orthorhombic scandium(III) sulfide (Fddd, orthorhombic), (001) biaxial strain, ε = +2.4% by r²SCAN+D3(BJ) -> hole effective mass (harmonic mean over directions) 0.444 m0, elastic strain energy 9.769 meV/atom, mean in-plane stress (negative in compression) 3.002 GPa
tetragonal BaIrRhP2 (I-4m2, tetragonal) by optB88-vdW -> density of electronic states g(E) within roughly 0.2 eV on either side of the Fermi level 0.596 states/eV per atom
LaCoGeN (P4/nmm) by DFT-PBEsol -> density of electronic states g(E) within roughly 0.2 eV on either side of the Fermi level 0.510 states/eV per atom
C12H4N2Se2 (P-1) by rVV10 -> bulk modulus B_0 13 GPa
cubic NbNi7 (Fm-3m, cubic) by DFT-PBEsol (remark: doubtful) -> density of electronic states g(E) within roughly 0.2 eV on either side of the Fermi level 1.236 states/eV per atom
tetragonal carbon dioxide (P4_2/mnm, tetragonal) by HISS -> calculated bandgap energy 9.32 eV
Li4CrFe3O8 (P2/m), -0.8% biaxial strain in the (001) plane by DFT-r2SCAN -> volume per atom 8.9 A^3/atom
rhombohedral SrLu2HfO6 (R-3, rhombohedral), (0001) biaxial strain, ε = -2% by DFT-r2SCAN -> calculated bandgap energy 4.79 eV
Ag2Sn3SiAs6 (P1) by DFT-r2SCAN -> lattice constant a 7.266 Å, unit cell dimension b 7.288 Å, c 7.288 Å, density ρ 5.524 g cm⁻³, average nearest-neighbor distance ⟨d_NN⟩ 2.492 Å
orthorhombic PbSiOSe2 (P2_12_12_1, orthorhombic) by SevenNet-0 (machine-learned potential) (remark: without LO-TO splitting) -> highest Γ-point phonon frequency 929 cm-1
Cr6SnSi (P3) by DFT-HSE06 -> density of electronic states g(E) within roughly 0.4 eV on either side of the Fermi level 0.554 states/eV per atom
tetragonal Lu4FeMg3 (P4/mmm, tetragonal) by DFT-HSE06 -> calculated bandgap energy 0.00 eV
tetragonal LiBa4TaNb2O12 (I4/mmm, tetragonal) by MS1 -> effective mass of electrons 0.92 m0
cubic Rh7Ag (Fm-3m, cubic), (001) biaxial strain, ε = -1.2% by HSEsol -> volume per atom 13.4 A^3/atom
NaAlTe2 (I-42d), on the lattice of AgAlTe2 by DFT-HSE06 -> calculated bandgap energy 3.50 eV
rhombohedral InAl3BAs5 (R3m, rhombohedral) by mTASK -> median energy of optical transitions 5.657 eV